Simulation summary

Calculations on an O atom (bonded to 1 In and 2 Ga at 1.84 to 2.13 Å) in amorphous In-Ga mixed oxide with a molar In-to-Ga ratio of 1:2 (defect-free, quenched sample 3) with HSE06 on r²SCAN geometries (remark: such values missed their lab check; a learned potential made the glass) yield an electric quadrupole coupling constant C_Q of the O-17 nucleus of 5.74 MHz.

Calculations on an O atom (bonded to 2 In and 2 Zn at 1.97 to 2.21 Å) in amorphous In-Ga-Zn oxide (In:Ga:Zn = 2:3:1) (defect-free, quenched sample 6) with HSE06 on r²SCAN geometries (remark: such values missed their lab check; a learned potential made the glass) yield an electric quadrupole coupling constant C_Q of the O-17 nucleus of -2.32 MHz.

With LAK on r²SCAN geometries, we obtain for an O atom (bonded to 3 Ga; 2.82 Å from the defect) at an O vacancy holding one H (charge +1; as H on metal; the missing O was bonded to 1 In and 2 Ga; nearest metals Ga at 2.0 Å, In at 2.1 Å, Ga at 2.2 Å, Ga at 3.1 Å and In at 3.6 Å) in non-crystalline In–Ga–Zn oxide with [In]:[Ga]:[Zn] = 1:4:1 (remark: such values missed their lab check; a learned potential made the glass) an electric quadrupole coupling constant C_Q of the O-17 nucleus of 4.32 MHz.

Calculations on an O atom (bonded to 1 In and 2 Ga; 2.83 Å from the defect) at an O vacancy holding two H (charge +2; as one H on metal and a hydroxyl; the missing O was bonded to 2 In and 2 Ga; nearest metals Ga at 2.0 Å, In at 2.3 Å, Ga at 2.3 Å, In at 3.0 Å and In at 3.3 Å) in amorphous In-Ga mixed oxide with a molar In-to-Ga ratio of 1:1 with LAK on r²SCAN geometries (remark: such values missed their lab check; a learned potential made the glass) yield an electric quadrupole coupling constant C_Q of the O-17 nucleus of 4.41 MHz.

Calculations on an O atom (bonded to 3 In and 1 Ga at 1.84 to 2.51 Å) in amorphous In-Ga oxide (In:Ga = 2:1) (defect-free, quenched sample 8) with HSE06 on r²SCAN geometries (remark: such values missed their lab check; a learned potential made the glass) yield an electric quadrupole coupling constant C_Q of the O-17 nucleus of -3.33 MHz.

Calculations on an O atom (bonded to 4 In at 2.09 to 2.27 Å) (the lower in coupling of 2 such) in non-crystalline In2O3 (defect-free, quenched sample 7) with r2SCAN (remark: such values missed their lab check; a learned potential made the glass) yield an electric quadrupole coupling constant C_Q of the O-17 nucleus of -1.91 MHz and a quadrupole asymmetry parameter η of 0.43.

Calculations on an O atom (bonded to 3 In; 3.58 Å from the defect) at an O vacancy holding two H (charge +2; as one H on metal and a hydroxyl; the missing O was bonded to 3 In and 1 Zn; nearest metals In at 2.1 Å, In at 2.2 Å, Zn at 2.7 Å, In at 2.7 Å and Zn at 2.9 Å) in non-crystalline In–Ga–Zn oxide with [In]:[Ga]:[Zn] = 3:1:1 with r2SCAN (remark: such values missed their lab check; a learned potential made the glass) yield an electric quadrupole coupling constant C_Q of the O-17 nucleus of 2.49 MHz and a quadrupole asymmetry parameter η of 0.78.

Calculations on an O atom (bonded to 1 In, 1 Ga and 2 Zn; 3.04 Å from the defect) at an O vacancy (charge 0; the missing O was bonded to 3 In and 1 Zn; nearest metals In at 1.8 Å, Zn at 2.1 Å, In at 2.3 Å, In at 2.3 Å and Ga at 3.3 Å) in non-crystalline In–Ga–Zn oxide with [In]:[Ga]:[Zn] = 2:1:1 with r2SCAN (remark: such values missed their lab check; a learned potential made the glass) yield an electric quadrupole coupling constant C_Q of the O-17 nucleus of 4.44 MHz and a quadrupole asymmetry parameter η of 0.44.

With r2SCAN, we obtain for an O atom (bonded to 3 In and 1 Ga; 3.00 Å from the defect) at an O vacancy holding two H (charge +2; as one H on metal and a hydroxyl; the missing O was bonded to 2 In and 2 Ga; nearest metals Ga at 1.8 Å, In at 2.4 Å, Ga at 2.4 Å, In at 2.4 Å and Ga at 3.4 Å) in amorphous In-Ga mixed oxide with a molar In-to-Ga ratio of 3:1 (remark: such values missed their lab check; a learned potential made the glass) an electric quadrupole coupling constant C_Q of the O-17 nucleus of -3.40 MHz and a quadrupole asymmetry parameter η of 0.69.

Calculations on an O atom (neighbours Ga at 1.95 Å (which has 4 O), Ga at 1.99 Å (4 O), Zn at 2.11 Å (5 O), In at 2.33 Å (5 O); 1.64 Å from the defect) at an O vacancy (charge +2; the missing O was bonded to 2 In, 1 Ga and 1 Zn; nearest metals Ga at 1.6 Å, Zn at 1.9 Å, In at 2.5 Å, In at 2.7 Å and In at 3.3 Å) in non-crystalline In–Ga–Zn oxide with [In]:[Ga]:[Zn] = 2:1:2 with HSE06 on r²SCAN geometries (remark: such values missed their lab check; a learned potential made the glass; includes a lasting rearrangement of the glass) yield an electric quadrupole coupling constant C_Q of the O-17 nucleus of -5.35 MHz and a quadrupole asymmetry parameter η of 0.54.

Calculations on an O atom (bonded to 3 In and 1 Zn; 2.88 Å from the defect) at interstitial H (charge +1; as a hydroxyl; nearest metals Zn at 2.4 Å, In at 2.5 Å, In at 2.6 Å, In at 2.7 Å and Zn at 2.8 Å) in amorphous In-Zn mixed oxide with a molar In-to-Zn ratio of 2:1 with HSE06 on r²SCAN geometries (remark: such values missed their lab check; a learned potential made the glass) yield an electric quadrupole coupling constant C_Q of the O-17 nucleus of 2.54 MHz.

Calculations on an O atom (bonded to 2 Ga and 1 Zn; 3.92 Å from the defect) at interstitial H (charge +1; as a hydroxyl; nearest metals Ga at 2.5 Å, Zn at 2.6 Å, Zn at 2.7 Å, Ga at 2.8 Å and Zn at 3.0 Å) in amorphous Ga-Zn mixed oxide with a molar Ga-to-Zn ratio of 1:2 with HSE06 on r²SCAN geometries (remark: such values missed their lab check; a learned potential made the glass; includes a lasting rearrangement of the glass; the sign means little, as η is near 1) yield an electric quadrupole coupling constant C_Q of the O-17 nucleus of 4.91 MHz.

Calculations on an O atom (bonded to 3 In and 1 Ga at 1.97 to 2.24 Å) in non-crystalline In–Ga–Zn oxide with [In]:[Ga]:[Zn] = 1:2:1 (defect-free, quenched sample 8) with HSE06 on r²SCAN geometries (remark: such values missed their lab check; a learned potential made the glass) yield an electric quadrupole coupling constant C_Q of the O-17 nucleus of 2.17 MHz.

With LAK on r²SCAN geometries, we obtain for an O atom (bonded to 1 In, 1 Ga and 2 Zn; 3.95 Å from the defect) at an O vacancy (charge +2; the missing O was bonded to 3 In and 1 Zn; nearest metals In at 2.1 Å, In at 2.4 Å, In at 2.7 Å, Zn at 2.8 Å and Zn at 3.4 Å) in non-crystalline In–Ga–Zn oxide with [In]:[Ga]:[Zn] = 2:1:3 (remark: such values missed their lab check; a learned potential made the glass; includes a lasting rearrangement of the glass) an electric quadrupole coupling constant C_Q of the O-17 nucleus of 1.71 MHz.

Calculations on an O atom (bonded to 2 Ga and 2 Zn; 3.59 Å from the defect) at an O vacancy holding one H (charge -1; as H on metal; the missing O was bonded to 2 Ga and 1 Zn; nearest metals Zn at 1.7 Å, Ga at 1.9 Å, Zn at 2.5 Å, Zn at 3.0 Å and Ga at 3.1 Å) in amorphous Ga-Zn mixed oxide with a molar Ga-to-Zn ratio of 1:1 with LAK on r²SCAN geometries (remark: such values missed their lab check; a learned potential made the glass; metals trap two of the electrons; includes a lasting rearrangement of the glass) yield an electric quadrupole coupling constant C_Q of the O-17 nucleus of 2.42 MHz.

With r2SCAN, we obtain for an O atom (bonded to 4 Zn; 2.79 Å from the defect) at an O vacancy holding one H (charge +1; as H on metal; the missing O was bonded to 1 In and 2 Zn; nearest metals Zn at 1.8 Å, In at 2.1 Å, Zn at 2.4 Å, Zn at 3.4 Å and Zn at 3.5 Å) in amorphous In-Zn mixed oxide with a molar In-to-Zn ratio of 1:1 (remark: such values missed their lab check; a learned potential made the glass; the structure isn't a minimum in HSE06) an electric quadrupole coupling constant C_Q of the O-17 nucleus of 3.14 MHz and a quadrupole asymmetry parameter η of 0.52.

Calculations on an O atom (bonded to 2 Ga and 1 Zn; 3.28 Å from the defect) at an O vacancy holding two H (charge +2; as one H on metal and a hydroxyl; the missing O was bonded to 2 Ga and 1 Zn; nearest metals Ga at 1.8 Å, Ga at 1.9 Å, Zn at 3.2 Å, Ga at 3.4 Å and Ga at 3.5 Å) in amorphous Ga-Zn oxide (Ga:Zn = 2:1) with HSE06 on r²SCAN geometries (remark: such values missed their lab check; a learned potential made the glass) yield an electric quadrupole coupling constant C_Q of the O-17 nucleus of 5.66 MHz.

Calculations on an O atom (bonded to 3 Ga; 2.38 Å from the defect) at interstitial H (charge -1; as H on metal; nearest metals Ga at 1.6 Å, Ga at 1.6 Å, Ga at 2.9 Å, Ga at 3.0 Å and Ga at 3.3 Å) in amorphous Ga-Zn oxide (Ga:Zn = 5:1) with LAK on r²SCAN geometries (remark: such values missed their lab check; a learned potential made the glass; usually not the lowest form at this charge) yield an electric quadrupole coupling constant C_Q of the O-17 nucleus of 5.07 MHz.

Calculations on an O atom (bonded to 1 In, 1 Ga and 2 Zn; 3.19 Å from the defect) at an O vacancy holding one H (charge -1; as H on metal; the missing O was bonded to 2 Ga and 1 Zn; nearest metals Ga at 1.5 Å, Ga at 1.7 Å, Zn at 2.1 Å, Zn at 3.2 Å and Zn at 3.4 Å) in non-crystalline In–Ga–Zn oxide with [In]:[Ga]:[Zn] = 1:1:2 with r2SCAN (remark: such values missed their lab check; a learned potential made the glass; metals trap two of the electrons, and in HSE06 such forms are almost never as stable as charge +1) yield an electric quadrupole coupling constant C_Q of the O-17 nucleus of 2.62 MHz and a quadrupole asymmetry parameter η of 0.67.

Calculations on an O atom (bonded to 1 In and 3 Zn; 2.98 Å from the defect) at interstitial H (charge -1; as H on metal; nearest metals Zn at 1.6 Å, Zn at 1.8 Å, Zn at 2.5 Å, In at 2.9 Å and Zn at 3.3 Å) in amorphous In-Zn mixed oxide with a molar In-to-Zn ratio of 1:2 with LAK on r²SCAN geometries (remark: such values missed their lab check; a learned potential made the glass; usually not the lowest form at this charge; the sign means little, as η is near 1) yield an electric quadrupole coupling constant C_Q of the O-17 nucleus of -0.60 MHz.

Calculations on an O atom (bonded to 4 Zn; 3.06 Å from the defect) (the higher in coupling of 2 such) at an O vacancy holding one H (charge -1; as H on metal; the missing O was bonded to 2 In and 2 Zn; nearest metals Zn at 1.8 Å, Zn at 2.0 Å, In at 2.3 Å, In at 2.7 Å and Zn at 3.4 Å) in amorphous In-Zn oxide (In:Zn = 1:5) with HSE06 on r²SCAN geometries (remark: such values missed their lab check; a learned potential made the glass; it may ionize in a larger cell; metals trap two of the electrons, and in HSE06 such forms are almost never as stable as charge +1) yield an electric quadrupole coupling constant C_Q of the O-17 nucleus of -0.64 MHz.

Calculations on an O atom (bonded to 2 In and 1 Ga; 3.74 Å from the defect) at an O vacancy (charge 0; the missing O was bonded to 2 In, 1 Ga and 1 Zn; nearest metals Zn at 1.7 Å, Ga at 2.0 Å, In at 2.4 Å, In at 2.6 Å and Ga at 3.2 Å) in amorphous In-Ga-Zn oxide (In:Ga:Zn = 4:1:1) with r2SCAN (remark: such values missed their lab check; a learned potential made the glass) yield an electric quadrupole coupling constant C_Q of the O-17 nucleus of 3.54 MHz and a quadrupole asymmetry parameter η of 0.41.

With LAK on r²SCAN geometries, we obtain for an O atom (bonded to 3 In and 1 Ga; 2.75 Å from the defect) at an O vacancy (charge +2; the missing O was bonded to 2 In and 1 Ga; nearest metals Ga at 2.3 Å, In at 2.5 Å, Zn at 2.6 Å, In at 2.9 Å and Zn at 3.2 Å) in amorphous phase of InGaZnO4 (3 K/ps quench) (remark: such values missed their lab check; a learned potential made the glass; includes a lasting rearrangement of the glass) an electric quadrupole coupling constant C_Q of the O-17 nucleus of 2.79 MHz.

Calculations on an O atom (bonded to 1 Ga and 2 Zn at 1.84 to 1.92 Å) in amorphous In-Ga-Zn oxide (In:Ga:Zn = 3:2:1) (defect-free, quenched sample 4) with r2SCAN (remark: such values missed their lab check; a learned potential made the glass) yield an electric quadrupole coupling constant C_Q of the O-17 nucleus of 5.30 MHz and a quadrupole asymmetry parameter η of 0.34.